First-principles data

Calculations on an O atom (bonded to 3 In; 3.58 Å from the defect) at interstitial H (charge -1; as H on metal; nearest metals Zn at 1.7 Å, In at 2.1 Å, Zn at 2.9 Å, In at 2.9 Å and Ga at 3.3 Å) in amorphous InGaZnO4 of low density (4.75 g/cm³) with r2SCAN (remark: not checked against measurements; a learned potential made the glass; usually not the lowest form at this charge; without the cell's charged background, about 0.2 eV higher per unit of positive charge; with the core hole its sign may differ) yield an initial-state oxygen 1s core-electron binding energy minus its mean value in the film without defects of -0.31 eV and a defect-induced initial-state shift in the O 1s binding energy of the same atom of -0.01 eV.